formula, symmetry, system, theory, remark, highest zone-center phonon frequency [cm-1]
HfNiSi, F-43m, -0.75% biaxial strain in the (001) plane, PBE, without LO-TO splitting, 307